DFT results

one Mn atom on free-standing monolayer 1H-MoTe2 with O in place of one Te of the upper face, where it lands from above, in a periodic sheet of 63 atoms by r²SCAN+rVV10 -> highest filled level relative to the vacuum (on the atom's side) -4.42 eV, lowest empty level relative to the vacuum (on the atom's side) -3.94 eV
am-Al₂O₃ with a surface OH concentration of 7.2 per nm², surface O atom (bonded to 3 Al; accepting an H bond from O; 2.9 Å below the adsorbate-free surface's top heavy atom) beside intact adsorbed thiophene, coverage 0.90 per nm² by HSE06 ΔSCF on r²SCAN+rVV10 geometries (remark: its lab check passed, but had no case like this; one small patch, and a learned potential made the glass; the surface is metastable, as it has a lower form; a bond of the surface opens) -> core-level O 1s binding energy (from the vacuum level of the adsorbate-free surface, calibrated to one measured line) 535.85 eV, core-level O 1s binding-energy shift (relative to the substrate's own line) -0.14 eV
reaction MoO(Cp)* → MoO* + (Cp)* on Mo(111) by RPBE//rev-vdW-DF2 -> activation barrier from the adsorbed reactant 0.51 eV
gas-phase reaction BHI2 → BHI + I by ωB97M-V//PBE0-D3(BJ) (remark: not checked against measurements) -> reaction enthalpy at 298 K 337.8 kJ/mol
anatase cell of 8 TiO₂ units with 1 of its titanium atoms replaced by germanium, stress-free, space group P-42m by HSE06 on r²SCAN+rVV10 geometries (remark: not checked against measurements) -> theoretical band gap 3.6 eV
SiBr2I2 adsorbed on Si-terminated TiSi(210) (axes b < c < a) by detailed balance with unit sticking on RPBE//rev-vdW-DF2 (remark: the same calculation in rev-vdW-DF2 missed its lab check on binding energies; an adsorbate has partly split; some starts fell apart, so it may be short-lived) -> log10 of the desorption rate constant in s⁻¹ (200 °C) 11.5, log10 of the desorption rate constant in s⁻¹ (300 °C) 12.4, log10 of the desorption rate constant in s⁻¹ (400 °C) 13.0
the gas-phase dissociative electron attachment e⁻ + SnMe(NH2) → Sn(NH2) + CH3⁻ by CCSD(T)//ωB97X-D3(BJ) (remark: not checked against measurements) -> thermochemical threshold energy at 0 K 2.41 eV
wurtzite AlN [P63mc], O on N's site, charge +1, no free-carrier scattering, 1e20 defects/cm³ by r²SCAN + T-matrix and Boltzmann transport (remark: this method missed its lab check on dopants that give free carriers) -> mean phonon-defect scattering rate from the mass change alone (2 THz) 0.00060 ns⁻¹, mean phonon-defect scattering rate from the mass change alone (3 THz) 0.0031 ns⁻¹, mean phonon-defect scattering rate from the mass change alone (4 THz) 0.0098 ns⁻¹, mean phonon-defect scattering rate from the mass change alone (6 THz) 0.057 ns⁻¹, mean phonon-defect scattering rate from the mass change alone (8 THz) 0.28 ns⁻¹, mean phonon-defect scattering rate from the mass change alone (12 THz) 0.17 ns⁻¹
electron-impact ion-pair formation from gas-phase AsO₂F giving AsOF⁺ and O⁻ by B2GP-PLYP-D3(BJ)//ωB97X-D3(BJ) (remark: not checked against measurements) -> thermochemical threshold energy at 0 K 12.65 eV
gaseous IrS3, name: iridium trisulfide by r²SCAN-D4//ωB97X-D3(BJ) (remark: not checked against measurements; lacks the spin-orbit correction) -> adiabatic ionization energy (the cation is rearranged) 9.36 eV
Si, Al-vacancy complex (Al_Si–v_Si), net spin 2 μB at charge -1 and 1 μB at charge -2 by HISS (remark: the spin is unsure; it has rearranged away from the named sites) -> mass-weighted displacement ΔQ between the charge states (-1/-2) 5.37 amu^½ Å, largest displacement of an atom between the charge states (-1/-2) 0.93 Å
W [Im3̄m], self-supporting film (orientation (111), thickness 3.02 nm), 33 atomic layers by PBEsol on rescaled r²SCAN geometries (remark: not checked against measurements) -> excess energy over the bulk crystal (0 K) 0.253 eV/atom, excess energy per nominal surface area (0 K) 3.88 J/m²
the aqueous cleavage of the Si-N bond of Si(NH2)2F-NHSiH3 (a cluster model of silicon nitride) by acid hydrolysis with H3O⁺, no further explicit waters, etchant at 1 mol/L, associative path by ωB97M-V/SMD//B3LYP-D4 (remark: this method missed its lab check; probably overstates the barrier, as another protonated group would leave first; a lower path may exist; with so few waters the separated reactants lie too high, so the etchant seems too reactive; ωB97M-V's Si-N barriers are far below those from measured etch rates) -> gas-phase electronic part of the Gibbs energy barrier at 25 °C 137.1 kJ/mol, continuum solvation part of the Gibbs energy barrier at 25 °C 9.6 kJ/mol, zero-point part of the Gibbs energy barrier at 25 °C -15.6 kJ/mol, thermal enthalpy part of the Gibbs energy barrier at 25 °C -1.6 kJ/mol, entropic (-TΔS) part of the Gibbs energy barrier at 25 °C 2.8 kJ/mol
amorphous Si₃N₄ surface with 4.3 NH₂ nm⁻² and 4.3 NH nm⁻², reaction N-H* + Ru(EtCp)2 → N-Ru(EtCp)* + EtCpH (Ru(EtCp)2 = bis(ethylcyclopentadienyl)ruthenium) at a full inhibitor layer of butylamine (bound by BuNH2 → C4H11N*; 1.7 per nm²), less one molecule per cell,, 1.16 nm² cell by r²SCAN+rVV10 (remark: not checked against measurements; an unconfirmed saddle; its edge-sharing tetrahedra may be unusually reactive; one patch of a glass that a learned potential made; the slab has a lower form) -> transition-state energy (relative to the separated reactants) 1.67 eV, activation barrier (from the adsorbed state) 2.72 eV, shift of the transition-state energy by the inhibitor (inhibited less uninhibited surface, each at its best site) 0.06 eV
glassy InGaZnO₄, Ga atom (bonded to 4 O; 2.33 Å from the defect) at interstitial H (charge +1; as a hydroxyl; nearest metals Ga at 2.3 Å, Zn at 2.5 Å, Zn at 2.5 Å, In at 2.6 Å and Zn at 2.7 Å) by HSE06 on r²SCAN geometries (remark: such values missed their lab check; a learned potential made the glass) -> quadrupole coupling C_Q of ⁷¹Ga 13.8 MHz
H interstitial in amorphous In-Ga-O (In:Ga = 3:1), 180-atom sample no. 4, Fermi level at the conduction band minimum, against ½H2 by DFT-r2SCAN (remark: a learned potential made the glass; not checked against measurements; the trap may ionise in a larger cell) -> formation energy at the most stable site (charge -1, as a hydroxyl beside two trapped electrons) 0.75 eV